Calculated properties

Task: estimate the SG4 result for neutral antisite silver on the copper sublattice (Ag_Cu) (site 1 of 6) in monoclinic Ag5AlCu6 in Cm, no. 8 (relative to the pure elements, supercell of 36 atoms) (remark: doubtful: it includes the strain energy of another functional's geometry).
Answer: ΔEf 0.20 eV

Task: estimate the SevenNet-l3i5 (machine-learned potential) result for a neutral vacancy on the chromium sublattice (V_Cr) in tetragonal Cr2TaW in P4/mmm, no. 123 (relative to the pure elements, supercell of 32 atoms).
Answer: ΔEf 1.52 eV